First-principles data

pristine Si(100) in the p(2×2) buckled-dimer reconstruction after an uptake of 1.7 HF nm⁻², recoil ejection of H from the surface, H recoil perpendicular to and away from the surface, site 0.07 Å below the outermost atom, 1 H–Si surface bond, cell area 1.18 nm², 0 K by RPBE on r2SCAN geometries (remark: the same calculation in r2SCAN missed its lab check on differences between elements' cohesive energies) → vertical dissociation energy for removing a neutral hydrogen atom at fixed geometry 3.32 eV